r²SCAN run on copper (Cu) (space group Fm-3m), [100] tensile test under a steady hydrostatic tensile preload of 2 GPa, otherwise free to deform, stress and strain zeroed after preloading (remark: past the first instability in r2SCAN) finished: ε_trans along [010] at ε_axial = +12.5% = -3.8 %, ε_trans along [010] at ε_axial = +15% = -4.2 %, ε_trans along [010] at ε_axial = +17.5% = -4.6 %, ε_trans along [010] at ε_axial = +20% = -4.9 %, ε_trans along [010] at ε_axial = +22.5% = -5.2 %, ε_trans along [010] at ε_axial = +25% = -5.5 %
scalar-relativistic PBE0 run on isolated neutral Ar–Ag diatomic system, most stable electronic state found, E = 0 for the dissociated atoms (remark: not checked against measurements) finished: interatomic potential energy U(r) at r = 2 Å = 2.292 eV, interatomic potential energy U(r) at r = 2.2 Å = 1.129 eV, interatomic potential energy U(r) at r = 2.4 Å = 0.583 eV, interatomic potential energy U(r) at r = 2.6 Å = 0.311 eV, interatomic potential energy U(r) at r = 2.8 Å = 0.169 eV, interatomic potential energy U(r) at r = 3 Å = 0.092 eV
harmonic transition-state theory on r²SCAN+rVV10//rev-vdW-DF2 run on CHCHCHCHCHCH* fragmentation step giving CHCHCHCH* + C2H2* on an Mo(110) slab (remark: the same calculation in rev-vdW-DF2 missed its lab check on barriers) finished: log₁₀ of the forward rate constant k_f (s⁻¹) at 200 °C = 7.8, log₁₀ of the forward rate constant k_f (s⁻¹) at 300 °C = 8.7, log₁₀ of the forward rate constant k_f (s⁻¹) at 400 °C = 9.4, log10(k_rev/s⁻¹) at 300 °C, per site at unit coverages = -2.0
ωB97X-D3(BJ) run on gaseous Sb(NMe2)2⁺, singlet, cation of: bis(dimethylamido)antimony finished: Sb–N interatomic distance (central atom to ligand) = 1.937 angstrom, N–Sb–N valence angle = 104 degrees
r²SCAN on r²SCAN+rVV10 geometries run on (101) face of alpha-cristobalite SiO2 carrying 4.9 hydroxyls per square nanometre as single silanols, adsorbed product of the step O-H* + WCl5 → O-WCl4* + HCl, coverage = 0.61/nm2 (remark: the product may have lower forms) finished: change in vacuum level on adsorption (after minus before) = 0.07 eV
ωB97M-V//ωB97X-D3(BJ) run on gaseous Co(allyl)(CO), name: (allyl)(carbonyl)cobalt finished: energy of the optimised anion relative to the vertically formed anion = -0.44 eV
B2GP-PLYP-D3(BJ)//ωB97X-D3(BJ) run on the gas-phase dissociative ionization e⁻ + BrNO → NO + Br⁺ + 2 e⁻ (remark: not checked against measurements) finished: thermochemical threshold at 0 K = 12.73 eV
r²SCAN run on silicon carbide (SiC) (space group F-43m), aluminum on a silicon site at an antiphase domain boundary lying on (110), translated along the interface relative to the ideal geometry, total charge -1 finished: distance between aluminum and its closest atom, for Al on the site nearest the fault plane = 1.956 angstrom, d_NN(Al) far from the fault = 1.973 angstrom